Calculated properties

Q: What does SCAN give for TiNbAu in P4/nmm, #129?
A: The formation energy is -0.43 eV per atom.

Q: What does PET-OMat-S (machine-learned potential) give for TiCuAl2 in R3m, #160?
A: The volume is 15.1 Å³ per atom.

Q: What does revPBE0 give for Ga3B2P5 in Imm2, #44?
A: The calculated band gap is 2.20 eV.

Q: What does r2SCAN+rVV10 give for Tl3SeCl in C2/m, #12?
A: The volume is 31.3 Å³ per atom.